Simulation summary

TiW3N4 in Pm-3m; r²SCAN; intraband plasma frequency: 8.57 eV; rms Fermi velocity ⟨v_F²⟩^(1/2): 6.87 ×10⁵ m/s; bulk resistivity × electron mean free path: 4.92 ×10⁻¹⁶ Ω m²
TaMnCoIr in Pmmm; r²SCAN; intraband plasma frequency: 4.37 eV; rms Fermi velocity ⟨v_F²⟩^(1/2): 4.94 ×10⁵ m/s; bulk resistivity × electron mean free path: 13.6 ×10⁻¹⁶ Ω m²; minimum unscreened plasma frequency: 3.66 eV; maximum Drude plasma frequency: 5.03 eV; electrical resistivity times electron mean free path (ρ·λ) for transport along the best axis: 10.5 ×10⁻¹⁶ Ω m²
La₅Sb₂As₂ in Cmce; r2SCAN+rVV10; intraband plasma frequency: 2.00 eV; rms Fermi velocity ⟨v_F²⟩^(1/2): 2.29 ×10⁵ m/s; bulk resistivity × electron mean free path: 30.3 ×10⁻¹⁶ Ω m²; minimum unscreened plasma frequency: 1.80 eV; maximum Drude plasma frequency: 2.26 eV; electrical resistivity times electron mean free path (ρ·λ) for transport along the best axis: 24.0 ×10⁻¹⁶ Ω m²
ScPtSn in P6̄2m; r²SCAN; intraband plasma frequency: 2.96 eV; rms Fermi velocity ⟨v_F²⟩^(1/2): 4.56 ×10⁵ m/s; bulk resistivity × electron mean free path: 27.6 ×10⁻¹⁶ Ω m²; minimum unscreened plasma frequency: 0.90 eV; maximum Drude plasma frequency: 4.97 eV; electrical resistivity times electron mean free path (ρ·λ) for transport along the best axis: 10.1 ×10⁻¹⁶ Ω m²